Simulation summary

1. Ga(IO<sub>3</sub>)<sub>3</sub> (gallium iodate) (P6<sub>3</sub>), evaluated at temperature T = 600 K: DFT (r2SCAN) frequency at 50% cumulative lattice thermal conductivity for 100 nm grains 38 1/cm, frequency at 90% cumulative lattice thermal conductivity for 100 nm grains 135 1/cm
2. potassium gadolinium telluride KGdTe<sub>4</sub> (P4/nbm), evaluated at temperature T = 300 K: r2SCAN+rVV10 frequency at 50% cumulative lattice thermal conductivity for 100 nm grains 41 1/cm, frequency at 90% cumulative lattice thermal conductivity for 100 nm grains 89 1/cm
3. BeB<sub>2</sub>C<sub>2</sub> (Pmmn), evaluated at temperature T = 600 K: DFT (r2SCAN) frequency at 50% cumulative lattice thermal conductivity for 100 nm grains 272 1/cm, frequency at 90% cumulative lattice thermal conductivity for 100 nm grains 736 1/cm
4. barium strontium sulfide BaSr<sub>3</sub>S<sub>4</sub> (Cmmm), evaluated at temperature T = 600 K: r2SCAN+rVV10 frequency at 50% cumulative lattice thermal conductivity for 100 nm grains 68 1/cm, frequency at 90% cumulative lattice thermal conductivity for 100 nm grains 139 1/cm
5. Sr<sub>2</sub>GeSe<sub>2</sub>S<sub>2</sub> (Ama2), evaluated at temperature T = 300 K: r2SCAN+rVV10 frequency at 50% cumulative lattice thermal conductivity for 100 nm grains 41 1/cm, frequency at 90% cumulative lattice thermal conductivity for 100 nm grains 117 1/cm
6. yttrium magnesium vanadium sulfide Y<sub>3</sub>Mg<sub>2</sub>VS<sub>8</sub> (R-3m), evaluated at temperature T = 300 K: DFT (r2SCAN) frequency at 50% cumulative lattice thermal conductivity for 100 nm grains 58 1/cm, frequency at 90% cumulative lattice thermal conductivity for 100 nm grains 150 1/cm
7. Er<sub>2</sub>MgSe<sub>4</sub> spinel, evaluated at temperature T = 300 K: r2SCAN+rVV10 frequency at 50% cumulative lattice thermal conductivity for 100 nm grains 44 1/cm, frequency at 90% cumulative lattice thermal conductivity for 100 nm grains 118 1/cm
8. SrBiO2I (Cmcm), at 300 K: DFT (r2SCAN) frequency at 50% cumulative lattice thermal conductivity for 100 nm grains 56 1/cm, frequency at 90% cumulative lattice thermal conductivity for 100 nm grains 340 1/cm
9. magnesium nickel oxide Mg<sub>31</sub>NiO<sub>32</sub> (Pm-3m), evaluated at temperature T = 300 K: r2SCAN+U frequency at 50% cumulative lattice thermal conductivity for 100 nm grains 205 1/cm, frequency at 90% cumulative lattice thermal conductivity for 100 nm grains 433 1/cm
10. Ge<sub>2</sub>P<sub>2</sub>S<sub>6</sub> (Pc), evaluated at temperature T = 300 K: r2SCAN+rVV10 frequency at 50% cumulative lattice thermal conductivity for 100 nm grains 34 1/cm, frequency at 90% cumulative lattice thermal conductivity for 100 nm grains 89 1/cm
11. Ca<sub>5</sub>Ge<sub>2</sub>P<sub>6</sub> (Pbam), evaluated at temperature T = 600 K: DFT (r2SCAN) frequency at 50% cumulative lattice thermal conductivity for 100 nm grains 74 1/cm, frequency at 90% cumulative lattice thermal conductivity for 100 nm grains 169 1/cm
12. SrCa2Te3 (Immm), at 600 K: r2SCAN+rVV10 frequency at 50% cumulative lattice thermal conductivity for 100 nm grains 60 1/cm, frequency at 90% cumulative lattice thermal conductivity for 100 nm grains 99 1/cm